DFT results

Calculations on Fe2Co4Ge2C (I4/mmm) with r2SCAN meta-GGA (remark: metallic, and in good metals electrons carry most of the heat) yield a B/G ratio of 2.30, a longitudinal acoustic velocity of 5.93 km s⁻¹, a transverse elastic wave velocity vt of 3.11 km s⁻¹, a mean sound velocity vm of 3.48 km s⁻¹, a Debye temperature (ΘD) of 466 K and a minimum lattice thermal conductivity of 1.4 W/m·K. Calculations on triclinic C8H20Cl5Hg2N (P-1) with r2SCAN+rVV10 yield a volume per atom of 11 Å^3/atom.